crystal	case	method	vacuum work function [eV]
full-Heusler Ni2ZrGa (1 0 0)	a half-occupied layer of Ni termination above ZrGa	r2SCAN	4.20